First-principles data

Within PBE+D3(BJ), a (100)-oriented surface of Al₄N₃F₃ (space group C2) (16.2 Å thick film) (remark: doubtful: it includes the strain energy of another functional's geometry) is found to have an E_surf of 2.06 J/m2. Within GGA-PBEsol, the (001) surface of Fe4Co (space group I4/mmm) (14.1 Å film) (remark: doubtful) is found to have a spin polarization near the Fermi level of -44.60 %. Within GGA-PBE, substitutional Ta on the Hf site in HfOs₂ Laves phase (1 of 12 replaced) is found to have a substitution energy of 0.91 eV. Within MACE-MPA-0 (machine-learned potential), TiSn₃O₈ (space group R3̄) is found to have an atomic volume of 11.1 Å3/atom.